Formula; Space group; Functional; Calculated band gap [eV]
AgGaSi5; P4/mmm, tetragonal; HSE06 hybrid DFT; 0.00